Simulation summary

In₀.₅₅Ga₀.₁₇Zn₀.₁₇Si₀.₁₁Ox glass / DFT (r2SCAN) (remark: a learned potential made the glass) / static dielectric constant 13.619
tin indium gallium oxide glass (In/(Sn+In+Ga) = 0.22, Ga/(Sn+In+Ga) = 0.11) / DFT (r2SCAN) (remark: a learned potential made the glass) / static dielectric constant 15.592